Simulation summary

Formula; Case; Method; Remark; Gibbs free energy of the products relative to the reactants at 100 °C and 1 bar [kJ/mol]; Gibbs free energy of the products relative to the reactants at 200 °C and 1 bar [kJ/mol]; Gibbs free energy of the products relative to the reactants at 300 °C and 1 bar [kJ/mol]; Gibbs free energy of the products relative to the reactants at 400 °C and 1 bar [kJ/mol]
gas-phase reaction MoCl5 + Si(OH)(OSiH3)3 → Mo(OH)Cl4 + SiCl(OSiH3)3; "second reactant: a molecular model of a lone silanol; surface modeled: silica"; ωB97M-V//ωB97X-D3(BJ); not checked against measurements; -0.5; -0.4; -0.2; 0.0